Computed values

We ran r²SCAN on orthorhombic BaMgSn in Pnma, #62 (calculated at 600 K) and found that its κL,a is 1.2 W m⁻¹ K⁻¹, its b-direction phonon thermal conductivity kph is 1.3 W m⁻¹ K⁻¹ and its lattice thermal conductivity along the c axis is 0.90 W m⁻¹ K⁻¹.

We ran r²SCAN on hexagonal La3NiAlS7 in P6_3, #173 (calculated at 600 K) and found that its κL is 1.0 W m⁻¹ K⁻¹, its phonon thermal conductivity of the isotopically pure crystal is 1.0 W m⁻¹ K⁻¹, its lattice thermal conductivity including grain-boundary scattering (100 nm grains) is 0.85 W m⁻¹ K⁻¹, its phonon thermal diffusivity is 0.57 mm²/s, its isochoric heat capacity per unit volume is 1.78 MJ/(m³ K) and its anharmonic phonon linewidth as a percentage of phonon frequency (weighted by heat capacity) is 5.2.

We ran r²SCAN on Sr2Sn3O8 in P63mc (at 300 K) and found that its κL is 4.8 W m⁻¹ K⁻¹, its phonon thermal conductivity of the isotopically pure crystal is 4.8 W m⁻¹ K⁻¹, its lattice thermal conductivity including grain-boundary scattering (100 nm grains) is 3.2 W m⁻¹ K⁻¹, its phonon thermal diffusivity is 2.3 mm²/s, its isochoric heat capacity per unit volume is 2.11 MJ/(m³ K) and its anharmonic phonon linewidth as a percentage of phonon frequency (weighted by heat capacity) is 1.7.

When tetragonal Pr2Mn2O3Se2 in I4/mmm, #139 (calculated at 300 K) is calculated with r²SCAN, the κL,a is 2.9 W m⁻¹ K⁻¹, the b-direction phonon thermal conductivity kph is 2.9 W m⁻¹ K⁻¹ and the lattice thermal conductivity along the c axis is 0.63 W m⁻¹ K⁻¹.